Calculated properties

TiTa in Cmmm; PBEsol; maximum distance from Ti to its first-shell neighbors: 2.807 Å
ZrTi3Si4 in Pm, +2.4% biaxial strain in the (001) plane; PBEsol; maximum distance from Ti to its first-shell neighbors: 2.817 Å; lattice strain Δd/d<sub>0</sub> of the (001) planes: -1.973 %